ZB gallium monoarsenide, (v(As) + Si(As)) complex, charge +1, spin 1/2, about Cs symmetry, nucleus: As with 4 Ga at 2.45 to 2.48 Å, 2.45 Å from the atom with the most spin
functional: DD-PBE0 on HSE06 geometries
remark: this charge is never the stable one; the isotropic part lacks core polarization
⁷⁵As isotropic hyperfine coupling constant a_iso: 24.7 MHz
axial hyperfine interaction parameter b for ⁷⁵As (where A∥ = a + 2b): 12.1 MHz